Calculated properties

PW91 run on rhombohedral NaLiTiMoO6 (R3) finished: calculated band gap = 2.24 eV
HSE06 run on cubic SiS2 (Pa-3), (001) face, thickness t = 5.7 Å (remark: doubtful: the cells may differ in a second way, such as a distortion that only some of them made, so their differences needn't come from the stated change) finished: calculated smallest direct gap = 1.930 eV
r2SCAN run on orthorhombic Ti4VCN4 (Immm), (001) face, thickness t = 22.3 Å finished: calculated band gap = 0.00 eV
PBEsol run on Zr4Ti4N5 (P-4m2), C substituting for N (next to 2 Ti and 4 Zr), 10% C finished: density of states within about 0.4 eV of the Fermi level = 0.572 states/eV per atom
r2SCAN+D3(BJ) run on WMoS2Se2 (Cm), sheet, 2 layers (remark: doubtful) finished: electron affinity = 4.14 eV
Stillinger-Weber (force field) run on ZnCdS2 (P-4m2) finished: volume = 22.2 Å³ per atom
PBE run on L12 HfIr3, (111) face, thickness t = 4.5 Å finished: calculated band gap = 0.00 eV
LDA (VWN) run on orthorhombic NiSi (Pmmn), (010) face, thickness t = 8.2 Å (remark: doubtful: it includes the strain energy of another functional's geometry) finished: surface energy = 2.02 J/m²